| Crystal | Theory | Remark | ΦBp [eV] |
|---|---|---|---|
| amorphous ZrO2–crystalline AlMo interface | r2SCAN with HSE06 band edges | a learned potential made the glass; doubtful | 4.125 |
| crystalline Hf3AlC4 on amorphous Al2O3 with 7 O/nm² between them | r2SCAN with HSE06 band edges | a learned potential made the glass; doubtful | 4.262 |